DFT results

- Ti3Zr (space group Pmm2): optB88-vdW ΔEf 0.05 eV per atom
- CaAg5 (space group F-43m): HSE06 hybrid DFT (remark: doubtful: it includes the strain energy of another functional's geometry) ΔEf -0.15 eV per atom
- Y3Sc2AlN6 (space group C2/m): MACE-MPA-0 (machine-learned potential) ΔEf -1.56 eV per atom
- InAl3AsP3 (space group Amm2): r2SCAN meta-GGA ΔEf -0.60 eV per atom
- Na2AlGaTe4 (space group I-42m): r2SCAN+D3(BJ)-ATM ΔEf -0.77 eV per atom
- Co4S3OCl4 (space group P3m1): rVV10 ΔEf -0.70 eV per atom
- Au2HfCl2Br4 (space group C2/m): DFT-LDA (remark: doubtful: it includes the strain energy of another functional's geometry) ΔEf -0.97 eV per atom
- HfIrSi2 (space group Pmn2_1): HSE06 hybrid DFT ΔEf -0.74 eV per atom
- ZnFeSb (space group P4/nmm): r2SCAN meta-GGA (remark: doubtful: a missing or small moment may come from starting with too little spin, or none) ΔEf 0.19 eV per atom
- InSnBr3 (space group C2/m): r2SCAN meta-GGA ΔEf -0.89 eV per atom
- strontium indium oxide (SrIn2O4) (space group P2_1): DFT (PBEsol) ΔEf -1.89 eV per atom
- Hg3ZnTe4 (space group Pm): r2SCAN+SOC (remark: doubtful: it includes the strain energy of another functional's geometry) ΔEf -0.29 eV per atom
- Hg4SeTe3 (space group I-42m): PET-OMAD-S (machine-learned potential) ΔEf -0.15 eV per atom
- lithium tetrathioantimonate (Li3SbS4) (space group I-42m): vdW-DF3-opt2 ΔEf -0.96 eV per atom
- CuHg2AlSe4 (space group I-42m): r2SCAN+SOC ΔEf -0.51 eV per atom
- ZnIn4Sb4S (space group R3m): r2SCAN meta-GGA ΔEf -0.28 eV per atom